First-principles data

crystal, system, functional, remark, "lg(r_net / s⁻¹) per site, competing pathways excluded, T = 150 °C", "lg(r_net / s⁻¹) per site, competing pathways excluded, T = 250 °C", "lg(r_net / s⁻¹) per site, competing pathways excluded, T = 350 °C", "lg(r_net / s⁻¹) per site, competing pathways excluded, T = 450 °C"
a-SiO2 slab with 4.1 OH per nm² following Mo(CO)6 → Mo(CO)5(ads) + CO(g), "reaction Mo(CO)5* + H2 → Mo(CO)4(H2)* + CO, A = 1.45 nm², P = 10 Pa", transition-state theory on HSE06-D3(BJ)//r²SCAN+rVV10, "not checked against measurements; a higher saddle may lie on the way; an unconfirmed saddle; from a constrained structure, not a true saddle; one patch of a glass that a learned potential made; the slab has a lower form", -9.0, -6.5, -4.9, -3.7